Calculated properties

compound, symmetry, system, functional, result
LiS6SbTi2, "R3, rhombohedral", uniaxial strain ∥ [0001]: +1.5%, PBE, volume 20.4 Å³/atom
Ru3Sb, "Pm-3m, cubic", -, r2SCAN, density of states within about 0.2 eV of the Fermi level 1.628 states/eV per atom; shear modulus (Hill average) 70.11 GPa; Young's modulus (Hill average) 192.5 GPa; elastic constant C11 317.6 GPa; elastic constant C12 220.2 GPa; elastic constant C44 89.53 GPa
KMgSb, "P4/nmm, tetragonal", (001) plane strained biaxially by -4.5%, LDA, mean electron mass 0.14 m_e
Cd2SSe, -, "free-standing 2D crystal, cell parameters taken from Sn2SSe", PET-OMat-S (machine-learned potential), lowest optical phonon at the zone centre (negative if imaginary) -108.3 cm⁻¹